crystal	space group	system	theory	remark	atomic volume [A^3/atom]
Sc4SbTe4	C2/m	[001] axis strained uniaxially by -1%	PBEsol	-	26.4
Hf3Ba4O10	I4/mmm	under an applied pressure of 4 GPa	OFR2	-	14.7
SrSbBiO6	P312	[11-20] axis strained uniaxially by +3%	PET-OMat-S (machine-learned potential)	-	16.1
ordered CdSe0.5Te0.5	R3m	[0001] axis strained uniaxially by +1%	CHGNet 0.3.0+D3(BJ) (machine-learned potential)	-	31.5
Al3Rh	P63/mmc	-	PBEsol	-	15.1
Mg2SeTe	R-3m	at 2 GPa	LDA	-	21.6
AgAuF6	R-3	-	HSE06	doubtful: two programs disagree under PBEsol	18.0
La6SbAs3Se2	C2	-	PET-OMAD-S (machine-learned potential)	-	29.3
Ta2Ru	P4/mmm	-	PBEsol	-	16.2
In2SeBr4	I4/mmm	-	SCAN+rVV10	-	33.4
rucklidgeite (Bi2PbTe4)	-	-	LDA	-	32.9
TiTaW2	Pmmm	-	SevenNet-l3i5 (machine-learned potential)	-	16.7